First-principles data

- TaTiNb₄Ge₄ (space group P4/m), +2.25% (110) biaxial strain: PET-MAD-S 1.6 (machine-learned potential) energy relative to the unstrained cell 14.72 meV/atom, mean in-plane stress, positive in tension 6.172 GPa
- MgHg₂S₃ (space group Cc), [010] axis strained uniaxially by -1.2%: DFT-r2SCAN energy relative to the unstrained cell 0.560 meV/atom, uniaxial stress, positive in tension -0.574 GPa
- CaSiF6 (space group R-3), -2% uniaxial strain along [0001]: DFT-PBEsol (remark: doubtful: the pseudopotential, basis or grid may have caused an error) energy relative to the unstrained cell 0.442 meV/atom
- MgGa₂HfO₆ (space group R3), [0001] axis strained uniaxially by +1.5%: DFT-PBEsol energy relative to the unstrained cell 1.559 meV/atom, uniaxial stress, positive in tension 3.260 GPa
- NiAs-type PtSn, +0.75% (112̄0) biaxial strain: PET-OMat-S (machine-learned potential) energy relative to the unstrained cell 1.253 meV/atom, mean in-plane stress, positive in tension 1.215 GPa
- MoRu₅ (space group Cmmm), +1% (001) biaxial strain: PET-OMat-S (machine-learned potential) energy relative to the unstrained cell 3.160 meV/atom, mean in-plane stress, positive in tension 3.554 GPa
- hexagonal NiS, -2.25% (0001) biaxial strain: PET-OMAD-S (machine-learned potential) energy relative to the unstrained cell 5.675 meV/atom, mean in-plane stress, positive in tension -4.249 GPa
- Sb₂Se₂Te (space group R3̄m), [112̄0] axis strained uniaxially by -1%: MACE-MPA-0+D3(BJ) (machine-learned potential) energy relative to the unstrained cell 0.336 meV/atom, uniaxial stress, positive in tension -0.388 GPa
- RbGaHf2O6 (space group P4/mmm), +4.5% biaxial strain in the (110) plane, other dimensions held: DFT-PBEsol (remark: doubtful: two programs disagree under PBEsol) energy relative to the unstrained cell 58.78 meV/atom
- CdHgSSe (space group Ima2), +2% (001) biaxial strain: DFT-r2SCAN energy relative to the unstrained cell 2.577 meV/atom, mean in-plane stress, positive in tension 0.772 GPa
- Al₆GaP₄As₃ (space group R3m), +1.6% (0001) biaxial strain: GFN1-xTB (tight binding) energy relative to the unstrained cell 4.774 meV/atom, mean in-plane stress, positive in tension 2.142 GPa
- Ba2Nb5O9 (space group P4/mmm), +2.25% biaxial strain in the (100) plane, other dimensions held: SevenNet-l3i5 (machine-learned potential) energy relative to the unstrained cell 16.00 meV/atom, mean in-plane stress, positive in tension 7.718 GPa
- Pd₈Te (space group I4/mmm), [110] axis strained uniaxially by +0.75%: MACE-MPA-0 (machine-learned potential) energy relative to the unstrained cell 0.117 meV/atom, uniaxial stress, positive in tension 0.318 GPa
- Pb₅HgSe₆ (space group C2/m), +1.5% (001) biaxial strain: GFN1-xTB (tight binding) energy relative to the unstrained cell 3.133 meV/atom, mean in-plane stress, positive in tension 1.317 GPa
- S (space group P3₂21), +4.5% biaxial strain in (112̄0), no Poisson relaxation: MACE-MPA-0+D3(BJ) (machine-learned potential) energy relative to the unstrained cell 16.38 meV/atom, mean in-plane stress, positive in tension 2.026 GPa
- C14 TiCr₂, -1% (0001) biaxial strain: PET-OMat-S (machine-learned potential) energy relative to the unstrained cell 2.343 meV/atom, mean in-plane stress, positive in tension -2.784 GPa
- PbSn₄HgSe₆ (space group P2/m), +3% (010) biaxial strain: MACE-MPA-0 (machine-learned potential) energy relative to the unstrained cell 9.071 meV/atom, mean in-plane stress, positive in tension 1.750 GPa
- In₅P₂Bi₂Sb (space group C2), +1.5% biaxial strain in (001), no Poisson relaxation: PET-OMAD-S (machine-learned potential) energy relative to the unstrained cell 4.372 meV/atom, mean in-plane stress, positive in tension 1.446 GPa
- Ba₂ZnS₃ (space group Pnma), -0.8% (001) biaxial strain: PET-OMat-S+D3(BJ) (machine-learned potential) energy relative to the unstrained cell 0.883 meV/atom, mean in-plane stress, positive in tension -0.676 GPa
- stannite-type Cu₂HgSnSe₄, -1.2% (001) biaxial strain: PET-OMAD-S (machine-learned potential) energy relative to the unstrained cell 1.048 meV/atom, mean in-plane stress, positive in tension -0.607 GPa
- Hg3Zn4Te7 (space group R3m), -4.5% biaxial strain in the (0001) plane, other dimensions held: BEEF-vdW energy relative to the unstrained cell 38.70 meV/atom, mean in-plane stress, positive in tension -4.474 GPa
- MgZn₂O₃ (space group P3m1), +2.4% strain along [112̄0], no Poisson relaxation: rigid-ion Morse (force field) energy relative to the unstrained cell 4.030 meV/atom, uniaxial stress, positive in tension 4.509 GPa
- Lu₃CuO₆ (space group P1̄), +3% strain along [010], no Poisson relaxation: MACE-MPA-0 (machine-learned potential) energy relative to the unstrained cell 10.85 meV/atom, uniaxial stress, positive in tension 9.171 GPa
- TiNi₅Cu₂ (space group I4/mmm), +1.6% biaxial strain in (001), no Poisson relaxation: EAM (force field) energy relative to the unstrained cell 5.349 meV/atom, mean in-plane stress, positive in tension 4.177 GPa
- PdPt₃Se₈ (space group R3̄), +1.6% (0001) biaxial strain: PET-OMat-S (machine-learned potential) energy relative to the unstrained cell 1.842 meV/atom, mean in-plane stress, positive in tension 0.943 GPa
- AlB₂ (space group P6/mmm), [11̄00] axis strained uniaxially by -2%: PET-OMat-S (machine-learned potential) energy relative to the unstrained cell 5.761 meV/atom, uniaxial stress, positive in tension -11.09 GPa
- Ga₃NAs₂ (space group I4̄m2), -0.8% (001) biaxial strain: DFT-r2SCAN energy relative to the unstrained cell 1.165 meV/atom, mean in-plane stress, positive in tension -1.293 GPa
- CdHg₄SeTe₄ (space group Imm2), -3% biaxial strain in (001), no Poisson relaxation: DFT-PBEsol energy relative to the unstrained cell 18.66 meV/atom, mean in-plane stress, positive in tension -3.218 GPa
- Sn₃Si₆C (space group Imm2), +0.5% (001) biaxial strain: DFT-PBEsol energy relative to the unstrained cell 0.424 meV/atom, mean in-plane stress, positive in tension 0.662 GPa
- Ga₆NP₅ (space group P3m1), -0.5% (0001) biaxial strain: SCAN+rVV10 energy relative to the unstrained cell 0.441 meV/atom, mean in-plane stress, positive in tension -1.121 GPa
- Ti₆ZnGa (space group Pm3̄), +3% (001) biaxial strain: PET-OMat-S (machine-learned potential) energy relative to the unstrained cell 22.02 meV/atom, mean in-plane stress, positive in tension 6.576 GPa
- In₆GaN₇ (space group R3), [11̄00] axis strained uniaxially by +2.4%: PET-OMat-S (machine-learned potential) energy relative to the unstrained cell 4.363 meV/atom, uniaxial stress, positive in tension 3.787 GPa